Simulation summary

Formula & Symmetry & Case & Theory & Net spin moment of the cell [μB] & Largest spin moment on one atom [μB] \\
\hline
CuCa$_{2}$SrF$_{8}$ & P$\bar{1}$ & neutral Cu self-interstitial ($\mathrm{Cu_{i}}$), 36-atom cell & DFT-PBEsol & 2 & 0.468 \\